Computed values

Calculations on ScTe (Fm-3m) with r²SCAN yield a G of 33 GPa and an E-modulus of 84 GPa.
Calculations on tricalcium tungstate (R-3, no. 148) with r2SCAN+U yield a G of 53 GPa and an E-modulus of 138 GPa.